When rhombohedral Sc2S3 (No. 148) (T = 600 K) is calculated with DFT (r2SCAN), the lattice thermal conductivity (a) is 3.3 W/(m K), the lattice thermal conductivity (b) is 3.3 W/(m K) and the lattice thermal conductivity (c) is 2.2 W/(m K).